DFT results

Q: What does r2SCAN meta-GGA give for Na substituting for Ca (next to 8 In, 3 Pt and 2 Sn) in Ca2Pt2In3Sn (Cm) (1 in 8)?
A: The electronic density of states near the Fermi level (within about 0.4 eV) is 0.349 states/eV per atom.

Task: estimate the r2SCAN meta-GGA result for Hf incorporated on the Ru sublattice (HfRu) in RuAl2 (I4/mmm) (substituted fraction x = 1/9) (remark: doubtful: the moment doesn't fit the electron count, so bands are partly filled on this k-mesh).
Answer: net spin magnetisation per cell 2.37 μB and maximum local spin moment 0.664 μB

Q: What does WC give for the (11-20) surface plane of MgCd2HgTe4 (R3m) (9.2 Å slab)?
A: The electron affinity χ is 3.8 eV.

Task: estimate the DFT-LDA result for WRh2 (Fmmm).
Answer: electronic density of states near the Fermi level (within about 0.4 eV) 0.817 states/eV per atom

Task: estimate the optPBE-vdW result for the (100) surface plane of TiNi2Cu (Pmmn) (4.2 Å slab).
Answer: electronic density of states near the Fermi level (within about 0.2 eV) 0.720 states/eV per atom

Task: estimate the r2SCAN meta-GGA result for the (0001) surface plane of Co3Zn2Ge2 (R-3m) (6.4 Å slab).
Answer: mean nearest-neighbor separation 2.360 angstrom, separation of the film's two opposite outermost atomic planes 4.892 angstrom and separation of the closest pair of atoms 2.296 angstrom

Q: What does HSE06 hybrid DFT give for LiAg3Ru2O6 (C2/m)?
A: The magnetic moment per atom is 0.3 μB/atom.

Task: estimate the optPBE-vdW result for the (010) surface plane of Ba2Bi2O2Te3 (C2/m) (4.3 Å slab).
Answer: electron affinity χ 3.2 eV

Q: What does r2SCAN meta-GGA give for Co substituting for Cu (site 6 of 6) in Cu11Sb3 (Pm) (1 in 22)?
A: The energy of substitution is 0.5 eV.

Q: What does r2SCAN meta-GGA give for the (100) surface plane of Pd7Cu5 (C2/m) (3.6 Å slab)?
A: The work function Φ is 4.6 eV.

Q: What does DFT (PBEsol) give for a neutral missing C atom (Va_C) (site 2 of 3) in Ti4VAl2C3 (R3m) (simulation box of 40 atoms)?
A: The electronic density of states near the Fermi level (within about 0.4 eV) is 0.457 states/eV per atom.

Task: estimate the OFR2 result for ReMoVSe5Te (Cm) (remark: doubtful: it includes the strain energy of another functional's geometry).
Answer: energy relative to the composition-weighted average of Mo2VSe5Te and Re2VSe5Te in their Cm forms -38.89 meV/atom